{"compound": "indium phosphide", "system": "pair made of a substitutional O impurity at the P site and a substitutional S impurity at the P site, charge +1, spin 1/2, about Cs symmetry, nucleus: In with 1 O at 2.31 Å and 3 P at 2.56 to 2.58 Å, 3.73 Å from the atom with the most spin", "method": "r2SCAN on HSE06 geometries", "remark": "this charge is never the stable one; the isotropic part lacks core polarization; in a test radical the isotropic part was over 25% off the all-electron value", "isotropic part of the ¹¹⁵In hyperfine interaction [MHz]": 437, "b(¹¹⁵In) (A∥ = a + 2b) [MHz]": 21.3}
{"compound": "bixbyite indium oxide", "system": "pair made of a substitutional Al impurity at the In site and a substitutional Mo impurity at the In site, charge +2, spin 1/2, on the In site with 6 O at a mean 2.18 Å and the In site with 6 O at a mean 2.19 Å, about C1 symmetry, nucleus: In with 6 O at 2.11 to 2.27 Å, 3.34 Å from the atom with the most spin", "method": "PBEsol on HSE06 geometries", "remark": "the isotropic part lacks core polarization", "isotropic part of the ¹¹⁵In hyperfine interaction [MHz]": 453, "b(¹¹⁵In) (A∥ = a + 2b) [MHz]": 5.02}